[r2SCAN] EuCu6P2 (P4/mmm): europium electric field gradient (Vzz) = -0.26 ×10²¹ V/m², Eu-site field-gradient asymmetry parameter = 0.00, magnitude of the Eu quadrupole coupling constant = 5.58 MHz, frequency of the uppermost Eu NQR line = 1.67 MHz, phosphorus electric field gradient (Vzz) = 6.09 ×10²¹ V/m², P-site field-gradient asymmetry parameter = 0.00
[r2SCAN] Ba3AgNb2O9 (C2/m): magnetic moment = 0.00 μ_B/atom
[r2SCAN+rVV10] Zr2VTe4 (C2/m): Zr 4d PDOS at EF (states/eV/Zr atom) = 0.85, V 3d PDOS at EF (states/eV/V atom) = 0.36, Te 5s PDOS at EF (states/eV/Te atom) = 0.005, Te 5p PDOS at EF (states/eV/Te atom) = 0.096
[r2SCAN] Ca5Pd6Sn6 (Im-3m): imaginary part of the dielectric constant due to interband transitions at 3 eV = 12, imaginary part of the dielectric constant due to interband transitions at 5 eV = 5.8